DFT results

| Crystal | Case | Theory | Remark | Result |
|---|---|---|---|---|
| Br adsorbed on clean Mo(110), coverage 10.7 nm⁻² | A = 0.84 nm² per surface cell | RPBE//r²SCAN+rVV10 | r2SCAN+rVV10 missed its lab check on level shifts | work function 4.82 eV; ΔΦ relative to the unmodified surface 0.43 eV |
| two-step (AB) thermal ALD of Ru on single-crystal Ru(0001), A = RuF5, B = SiH4 | doses: 10 Pa for 2 s then 100 Pa for 10 s, with 5 s purges | a mean-field microkinetic model on r²SCAN+rVV10//rev-vdW-DF2 (worse than guessing on published processes) | this model missed its lab check; some by-products' volatility is assumed; self-limited growth; the outcome rests on a by-product's vapour pressure, which is very unsure | net Ru gain per ALD cycle at a substrate temperature of 200 °C 13 atoms/nm² |
| an O vacancy in a stack of monoclinic HfO2(010) between Mo(110) electrodes | 6.2 Å from the electrode's outer plane at interface 1, in the monoclinic HfO2, at a site bonded to 3 Hf, 9.4×10¹³ per cm² | LAK | one site in one model; only metastable here; another charge is nearly as low | stable charge state for E_F at the electrode Fermi level 1 e; Bader electron transfer from the defect to the electrode 0.25 |
| (101) surface of α-cristobalite SiO2 with a single-silanol density of 4.9 nm⁻² | O atom (in C4H12NOSi; bonded to C and Si; accepting an H bond from O) of the adsorbed product of the step O-SiMe2(NMe2)* + N2O → O-SiMe(NMe2)(OMe)* + N2 (earlier: SiMe2(NMe2)2 binds at O-H and loses NMe2 as HNMe2), surface coverage 0.61 nm⁻² | r²SCAN ΔSCF on r²SCAN+rVV10 geometries | its lab check passed, but had no case like this; the product may have lower forms | O 1s XPS peak position on a binding-energy scale zeroed at the adsorbate-free surface's vacuum level and calibrated with one measured line 538.36 eV; XPS chemical shift of O 1s from the substrate component 0.39 eV; initial-state O 1s chemical shift referenced to the substrate signal 0.39 eV; final-state relaxation term in BE(O 1s) − BE(substrate O 1s) 0.00 eV |
| BF3/β-Ga2O3(010) adsorption system, bare surface | non-dissociative adsorption, θ = 0.73 nm⁻² | RPBE-D3//r²SCAN+rVV10 | not checked against measurements; the surface is metastable, as it has a lower form | adsorbate binding energy E_b (more negative = stronger binding) -1.72 eV |
| bare Ir(111) | etch step O2(g) → O (on 1 Ir) + O (on 3 Ir) (O2 breaking its O-O bond), 1.02 nm² cell | transition-state theory on rev-vdW-DF2//r²SCAN+rVV10 | not checked against measurements | base-10 logarithm of the forward rate constant in s⁻¹ at 25 °C, with the adsorbed state as the initial state 11.7 |
| amorphous In-Ga-Zn-O (In:Ga:Zn = 5:1:6) | In atom (bonded to 6 O at 2.07 to 2.35 Å), sample 2, generated by quenching, no defect introduced | HSE06 on r²SCAN geometries | such values missed their lab check, which had only other elements; a learned potential made the glass | C_Q (e²qQ/h) of ¹¹⁵In -228 MHz |
| H-terminated Ge(100)-(2×1) (one H per dimer atom) | ordered monolayer of the alkene C20H40 (Ge-H* + R-CH=CH2 → Ge-CH2CH2R*, R = octadecyl), molecular coverage 3.13 nm⁻², 1 per periodic cell | r²SCAN+rVV10 on rev-vdW-DF2 geometries | not checked against measurements | reaction energy per molecule relative to the uncoated surface and gas-phase molecules (negative = favorable) -3.00 eV |
| antiparallel bilayer of PtS2 with its upper layer shifted 1/6 of the cell's long diagonal from AbC CbA stacking | at -2% biaxial strain, sites lettered from the bottom, anions in capitals, AbC AcB is at 1/3 | r²SCAN+rVV10 | not checked against measurements | relative stacking energy (AbC AcB set to zero) 56.80 meV per unit cell; vertical separation between the closest atomic planes of neighboring layers 3.443 Å; out-of-plane potential difference (top minus bottom, in vacuum) 12.6 mV |
| Pca2₁ Hf0.5Zr0.5O2 with 6.25% Gd on cation sites, compensated by vacancies on 1.56% of O sites | (111) epitaxial film, +1% biaxial strain, alloy modeled by one Hf15Zr15Gd2O63 SQS | r²SCAN+rVV10 | - | effective coordination number (ECN) of Gd 6.4; average bond length of Gd 2.303 Å; effective coordination number (ECN) of Hf 6.7; average bond length of Hf 2.137 Å; effective coordination number (ECN) of Zr 6.5; average bond length of Zr 2.147 Å |
| InGaZnO4 in the amorphous phase | O atom (bonded to 1 In, 2 Ga and 1 Zn at 1.94 to 2.24 Å), sample 1, generated by quenching, no defect introduced | HSE06 on r²SCAN geometries | such values missed their lab check; a learned potential made the glass | ¹⁷O NMR quadrupolar coupling parameter C_Q 2.53 MHz |
| diamond cubic Si | substitutional Ga impurity neighboring interstitial Mn, lowest formation energy configuration for each q | hybrid DFT (HSE06) | - | relaxation volume of the defect with charge +1, electron chemical potential at the VBM 13.0 Å^3; defect relaxation volume in charge state +1 at E_F = E_CBM 10.1 Å^3; strain derivative of the defect formation energy, dE_f/dε, for biaxial tension in the (001) plane, q = +1, E_F at the VBM -100 meV/%; rate of change of the formation energy with uniaxial-stress tensile strain along [110], q = +1, Fermi energy at the valence band edge, lowest value over orientations -52 meV/%; max ∂E_form/∂ε for [110] uniaxial stress, tension positive, maximum taken over orientations, charge state q = +1, ε_F = VBM -41 meV/% |
| one added water molecule (whole or as two hydroxyls) in amorphous Ga-Zn oxide (Ga:Zn = 2:1) | at a site beside a void where it rests at charge 0 as two hydroxyls, with O bonded to Ga at 1.87 Å, Zn at 2.06 Å, and O bonded to Ga at 1.88 Å, Zn at 2.05 Å | HISS | a learned potential made the glass; not checked against measurements, and a related check on crystals missed; one site in one model | energy change on splitting the molecule into two hydroxyl groups -0.13 eV |
| free-standing 2H-MoS2 monolayer with Fe at the S site | - | hybrid DFT (HSE06) | a hybrid suits the metal reservoir poorly; not checked against measurements | E_f(q = 0) relative to bcc Fe and α-S 3.37 eV |
| wurtzite AlN with La on 8.33% of the cation sites, with the dopants confined to every second basal plane | stress-free, Al44La4N48 cell, single domain | hybrid DFT (HSE06) | the same calculation in r2SCAN+rVV10 missed its lab check | d33 4.9 pm/V; d31 -2.3 pm/V; d15 -5.0 pm/V; clamped-film piezoelectric coefficient d33,f along c 3.60 pm/V |
| interstitial F in a stack of amorphous HfO2 between TiN(001) electrodes | 1.7 Å from the electrode's outer plane at interface 1, 8.6×10¹³ per cm² | LAK | one site in one model; includes a wider rearrangement of the stack; only its sign was checked against measurements | change in electron barrier height, ΔΦ_B,n (positive = higher EWF) 0.25 eV |